First-principles data

diamond-cubic Si (Fd-3m) with 3.12% of its atoms replaced by Cd (1.5×10²¹ cm⁻³), periodically doped with neutral impurities, r2SCAN cell parameters from before doping by r²SCAN (remark: not checked against measurements) => calculated band gap change due to dopant-induced lattice strain alone 0.025 eV
GaAs (F-43m) with P on 3.12% of the As sites (6.9×10²⁰ cm⁻³), periodic array of neutral dopants, at the undoped r2SCAN lattice by r²SCAN (remark: not checked against measurements) => calculated band gap change due to dopant-induced lattice strain alone 0.030 eV